With B3LYP-D4/C-PCM with no outer waters, we obtain for the uncharged aqueous species [NiF(OH)(H2O)4] (octahedral, triplet) a r(Ni–F) of 1.979 angstrom, a Ni–O(hydroxide) bond distance of 1.985 angstrom, a shortest Ni–O(water) distance of 2.147 angstrom and a maximum Ni–O(water) bond length of 2.156 angstrom.